First-principles data

[LDA] Ni₆GaAl₅(010) surface (Cmmm), 6.1 Å film (remark: doubtful: it includes the strain energy of another functional's geometry): surface formation energy = 1.96 J m-2
[HSE03] Cr4Al (I4/m), (110) surface, 9.0 Å film (remark: doubtful: it includes the strain energy of another functional's geometry): surface formation energy = 3.67 J m-2
[r2SCAN+D3(BJ)-ATM] Ca₂RuH₆(111) surface (Fm3̄m), 8.2 Å film: surface formation energy = 0.72 J m-2
[r²SCAN] BaPd₂Ge(101̄0) surface (R3̄m), 12.6 Å film: surface formation energy = 0.99 J m-2
[LDA] Ca4Ag2InGa (R-3m), (11-20) surface, 13.0 Å film (remark: doubtful: it includes the strain energy of another functional's geometry): surface formation energy = 0.89 J m-2
[SG4] MgCd₂STe₂(112̄0) surface (P3m1), 4.4 Å film (remark: doubtful: it includes the strain energy of another functional's geometry): surface formation energy = 0.22 J m-2
[LDA] HfTa₂NbN₄(112̄0) surface (P3m1), 4.5 Å film (remark: doubtful: it includes the strain energy of another functional's geometry): surface formation energy = 3.05 J m-2
[PET-OMAD-S (machine-learned potential)] TiAg₂(101̄1) surface (P6/mmm), 4.5 Å film: surface formation energy = 1.43 J m-2
[PBEsol] Mn₃Sb₂(101̄1) surface (R3̄m), 9.0 Å film (remark: doubtful: the cells may be in different spin or electronic states, so their differences needn't come from the stated change): surface formation energy = 1.21 J m-2
[PBEsol] Zr2Ag4Zn3 (Fmmm), (001) surface, 13.4 Å film: surface formation energy = 1.36 J m-2
[PET-MAD-S 1.6 (machine-learned potential)] Zr₂Sn(001) surface (Pnma), 13.7 Å film: surface formation energy = 1.81 J m-2
[PBEsol+U] VAlO₃(100) surface (P2₁/m), 4.9 Å film (remark: not the ground state; doubtful: it includes the strain energy of another functional's geometry): surface formation energy = 1.78 J m-2
[PBEsol] Pt₅Cu₂Ga(100) surface (Pbam), 13.4 Å film: surface formation energy = 2.11 J m-2
[PBEsol] PtPd₂Al(101) surface (I4/mcm), 6.7 Å film: surface formation energy = 1.78 J m-2
[optB88-vdW] Sr₂InAs₂(100) surface (Cmc2₁), 8.6 Å film (remark: doubtful: it includes the strain energy of another functional's geometry): surface formation energy = 0.67 J m-2
[r²SCAN] MgCoGa₂(010) surface (P2₁/c), 10.7 Å film: surface formation energy = 1.57 J m-2
[HSE06] VMo₄Ir₅(101) surface (P4/mmm), 10.8 Å film (remark: doubtful: it includes the strain energy of another functional's geometry): surface formation energy = 3.34 J m-2
[PBEsol] Ti₅TaCo₆(010) surface (Cmmm), 12.5 Å film: surface formation energy = 2.00 J m-2
[vdW-DF2] Rh₆Zn₅B(001) surface (Immm), 18.4 Å film (remark: doubtful: it includes the strain energy of another functional's geometry): surface formation energy = 0.91 J m-2
[PBEsol] HfSe(100) surface (I4₁md), 5.3 Å film: surface formation energy = 1.61 J m-2
[PBEsol] Co3Cu5 (R-3m), (11-20) surface, 4.9 Å film: surface formation energy = 2.25 J m-2
[r²SCAN] Zr₃Ga₃Al(001) surface (C2/m), 12.6 Å film: surface formation energy = 1.93 J m-2
[r²SCAN] Cu2NiAsS4 (I-42m), (100) surface, 13.0 Å film: surface formation energy = 0.56 J m-2
[HSE06] Ta₅WMo₆(001) surface (Immm), 6.8 Å film (remark: doubtful: it includes the strain energy of another functional's geometry): surface formation energy = 3.22 J m-2